As measured, BaBiO3 (orthorhombic) has a density of 7.88 g/cm³. Calculations on low-temperature monoclinic BaBiO3 in P21/c with r²SCAN yield a mass density of 7.90 g cm⁻³, an E_hull (compound itself excluded from the hull) of -21 meV per atom and an E_coh of 4.56 eV atom⁻¹. With r²SCAN, we obtain for K4 Nb3 O10 in I4/mmm a mass density of 4.14 g cm⁻³, an E_hull (compound itself excluded from the hull) of 42 meV per atom, an E_coh of 5.57 eV atom⁻¹ and a D(E_F) of 0.15 per eV per atom.